Calculated properties

Q: What does r²SCAN disordered spins give for LaAc3Fe4O12 (Pm, no. 6) (transition: Néel)?
A: The mean-field Néel temperature from disordered spins is 1139 K.

Q: What does r²SCAN+rVV10 give for Cs2Sn2O3 (R-3m)?
A: The density is 5.16 g/cm³, the energy above competing phases is 16 meV/atom and the cohesive energy is 4.05 eV/atom.
In experiments on Cs2Sn2O3 (orthorhombic, Pnma), the density is 4.84 g/cm³.

Task: estimate the r²SCAN+U result for CrVBO7 (P1, no. 1) (spin-paired calculation).
Answer: density 2.67 g/cm³

Task: estimate the DFT-r2SCAN result for Np4Se7S3 (Pm, no. 6).
Answer: volume 22.5 Å³ per atom

Task: estimate the DFT-r2SCAN result for CrO(AsO4) (Cc, no. 9).
Answer: density 3.45 g/cm³ and cohesive energy 4.47 eV/atom

Task: estimate the r²SCAN+rVV10 result for ZnCN2 (P3_121, no. 152).
Answer: net magnetic moment 0.00 μB per atom

Q: What does DFT-r2SCAN give for CaCoSi (Pnma)?
A: The volume is 16.4 Å³ per atom.

Q: What does DFT-r2SCAN give for HfN (P63/mmc)?
A: The density is 13.55 g/cm³, the energy above competing phases is 152 meV/atom, the cohesive energy is 7.34 eV/atom and the states at Fermi level is 0.17 per eV per atom.
Experiment gives HfN (Fm-3m) a density of 14 g/cm³. Experiment gives HfN (cubic, Fm-3m) a cohesive energy of 7.57 eV per atom (atomization energy from thermochemical data at 298 K).